With r²SCAN+rVV10, we obtain for hydroxylated anatase TiO2(001) (4.7 nm⁻² terminal OH) with 0.8 nm⁻² adsorbed HF (1.28 nm² cell) (remark: a rebuilt layer, which a real surface needn't reach) a mean Bader charge of added F bonded to 1 Ti of -0.68 e and a d(F-Ti), mean for added F bonded to 1 Ti of 1.817 angstrom.

With r²SCAN+rVV10, we obtain for pristine AlN(10-10) after adsorption of 9.7 HCl/nm² (0.93 nm² cell) (remark: a rebuilt layer, which a real surface needn't reach) a mean Bader charge of added Cl bonded to 1 Al of -0.82 e and a d(Cl-Al), mean for added Cl bonded to 1 Al of 2.144 angstrom.

Calculations on a rearranged form of fluorinated monoclinic HfO2(-111), with F, after replacing 4.6 O per nm² by 2 F each (1.31 nm² cell) with r²SCAN+rVV10 (remark: a rebuilt layer, which a real surface needn't reach) yield a mean Bader charge of added F bonded to 2 Hf of -0.74 e and a d(F-Hf), mean for added F bonded to 2 Hf of 2.107 angstrom.

Calculations on H-saturated Si(111) (one H bonded to each top Si atom) after 2.6 HCl per nm² have been adsorbed (1.15 nm² cell) with r²SCAN+rVV10 (remark: a rebuilt layer, which a real surface needn't reach) yield a mean Bader charge of added H bonded to 1 Si of -0.67 e and a d(H-Si), mean for added H bonded to 1 Si of 1.490 angstrom.

With r²SCAN+rVV10, we obtain for formerly bare c-TaN(100) after exchanging 1.3 N per nm² for F at 3 F per N (0.77 nm² cell) (remark: r2SCAN+rVV10's magnetism here may be an artefact; the starting surface has a lower form) a mean Bader charge of added F bonded to 1 Ta of -0.70 e and a d(F-Ta), mean for added F bonded to 1 Ta of 1.906 angstrom.

With r²SCAN+rVV10, we obtain for a rearranged form of amorphous Si3N4 with NH2 and NH, after adsorbing 6.9 HF per nm² (1.16 nm² cell) (remark: a rebuilt layer, which a real surface needn't reach; one patch of a glass that a learned potential made) a mean Bader charge of added H bonded to 1 N of 0.39 e and a d(H-N), mean for added H bonded to 1 N of 1.013 angstrom.

Calculations on initially bare bixbyite In2O3(111), after adsorbing 20.3 H per nm² (1.78 nm² cell) with r²SCAN+rVV10 (remark: a rebuilt layer, which a real surface needn't reach; electrons probably enter the slab's conduction band, so it's sensitive to the cell and method) yield a mean Bader charge of added H bonded to 1 O of 0.60 e and a d(H-O), mean for added H bonded to 1 O of 0.977 angstrom.

Calculations on Ge(100)-p(2×2) + 6.3 H/nm², adsorbed on the bare buckled-dimer surface (1.28 nm² cell) with r²SCAN+rVV10 yield a mean Bader charge of added H bonded to 1 Ge of -0.31 e and a d(H-Ge), mean for added H bonded to 1 Ge of 1.539 angstrom.